Calculated properties

With a mean-field microkinetic model on rev-vdW-DF2 (worse than guessing on published processes), we obtain for a thermal MoCl5–SiHCl3–H2 ABC ALD cycle for MoSi2 on the Mo/Si-terminated (110) face of tetragonal MoSi2 (doses: 10 Pa for 2 s then 100 Pa for 10 s then 100 Pa for 10 s, with 5 s purges) (remark: this model missed its lab check; some by-products' volatility is assumed; no growth of MoSi2; that may be false, as this functional puts deposition too far uphill; the amount may depend on the film's assumed reach) a net GPC (Mo, 100 °C) of 0.00 atoms/nm², a net GPC (Si, 100 °C) of 0.00 atoms/nm², a net GPC (Mo, 200 °C) of 0.00 atoms/nm² and a net GPC (Si, 200 °C) of 0.00 atoms/nm².
Calculations on Mo thermal ALD on Mo(111) with MoOCl4 as the precursor and Al(CH3)3 as the co-reactant (doses: 10 Pa for 2 s then 100 Pa for 10 s, with 5 s purges) with a mean-field microkinetic model on RPBE//rev-vdW-DF2 (worse than guessing on published processes) (remark: this model missed its lab check; a real surface may go on oxidising; saturation is unsure, as dense layers rebuild the surface; self-limited growth, with solid C favoured) yield a net GPC (Mo, 300 °C) of 7.4 atoms/nm².